Calculated properties

Mn7Sb10O18Br8 (P-1) / r2SCAN+U+rVV10 / conduction-band effective mass 2.00 mₑ
NbYB3 (P2_1/m) / r²SCAN / NN B–B separation 1.76 Å / minimum niobium–boron bond distance d_min 2.36 Å / minimum yttrium–boron bond distance d_min 2.66 Å
CaMnBi2 (P4/nmm) / r2SCAN+rVV10 / modulus of the Mn atomic spin moment with SO coupling 4.23 μB
VUBiO6 (P-31c) / r2SCAN+U / ⟨V_Bader⟩(Bi) 18.1 Å³ / ⟨V_Bader⟩(U) 14.4 Å³ / ⟨V_Bader⟩(V) 7.9 Å³ / ⟨V_Bader⟩(O) 14.2 Å³
SnPtS (P2_13) / r²SCAN / elastic constant C11 232 GPa / elastic constant C12 70.1 GPa / elastic constant C44 57.9 GPa
Na3UF7 (Cm) / r2SCAN+U / theoretical Eg 2.01 eV
YCsGeBr6 (P312) / HSE / theoretical Eg 4.44 eV
Sn2SeS (Pmc2_1) / r2SCAN+rVV10 / main component Vzz of the EFG tensor at Se -6.80 ×10²¹ V/m² / Se quadrupolar asymmetry parameter ηQ 0.34 / main component Vzz of the EFG tensor at S -4.69 ×10²¹ V/m² / S quadrupolar asymmetry parameter ηQ 0.16 / magnitude of CQ(S) 7.87 MHz / highest nuclear quadrupole resonance frequency of sulfur 3.95 MHz
Ni2Rh (Cmcm) / r²SCAN / B0 228 GPa
SnV4GeN2 (P-6m2), 119Sn Mössbauer spectrum / r²SCAN / tin isomer shift referenced to SnO2 or CaSnO3 1.95 mm/s / Mössbauer quadrupole splitting of tin 2.35 mm/s / main component Vzz of the EFG tensor at Sn -28.4 ×10²¹ V/m² / Sn quadrupolar asymmetry parameter ηQ 0.00
Ti6GeN (R-3m) / r²SCAN / CIELAB lightness 82 / CIELAB red-green coordinate a* -5 / CIE 1976 b* coordinate 6 / chroma C* 8
Fe(OH)Br (C2/m) / r2SCAN+U+rVV10 / effective hole mass along a direction tilted 18° from the c axis 12 mₑ / hole effective mass at 18° from the normal to the bc plane 14 mₑ / effective hole mass parallel to b 27 mₑ
Cu2Bi5Rb3S10 (Pnnm) / r2SCAN shifted to the HSE06 gap with spin–orbit coupling / index of refraction along a at a wavelength of 589 nm 3.57 / refractive index nb at 589 nm 3.95 / refractive index at 589 nm for light polarized along c 3.67
C17H18O2 (P2_1) / HSE / theoretical smallest direct band-gap energy Eg,dir 4.45 eV / theoretical Eg (with SOC) 4.42 eV
Au3AgCa (Cmcm) / r²SCAN / small-sphere absorption in water over the 400–700 nm range 30 μm²/μm³ / small-sphere absorption in water over the 700–1350 nm range 4.5 μm²/μm³
Cu2Ni3La (P6/mmm) / r²SCAN / ⟨V_Bader⟩(La) 19.8 Å³ / ⟨V_Bader⟩(Ni) 13.8 Å³ / ⟨V_Bader⟩(Cu) 12.7 Å³